VB₄O₇ in Cmcm, No. 63, 300 K by r2SCAN+U -> median free path of the heat carriers 120 nm, thermal-conductivity-weighted median phonon group velocity 5.5 km/s, median relaxation time τ of the heat carriers 19 ps
BeHgS₂ in I4̄2d, No. 122 by r²SCAN (remark: signs depend on the cell's orientation) -> piezoelectric coefficient d14 8.1 pC/N, piezoelectric coefficient d36 2.0 pC/N
Al₂Ti in Cmmm, No. 65, 600 K by r²SCAN (remark: metallic, and in good metals electrons carry most of the heat; by r2SCAN, their part is 45 W/(m K) at 300 K; the lattice part leaves out scattering by electrons, so may be too high) -> phonon thermal conductivity 12 W/m-K, κ_L (isotopically pure) 13 W/m-K, lattice contribution to the thermal conductivity with 100 nm grains 10 W/m-K, phonon thermal diffusivity 4.8 mm²/s, C_V 2.54 MJ/(m³ K), heat-capacity-weighted anharmonic phonon linewidth as a percentage of frequency 0.80
CuRhAsO6 in P-31c, at 300 K by r²SCAN -> a-axis lattice thermal conductivity of a single 100 nm grain 7.2 W/m-K, b-axis lattice thermal conductivity of a single 100 nm grain 7.2 W/m-K, lattice contribution to the thermal conductivity along c within one grain of size 100 nm 4.0 W/m-K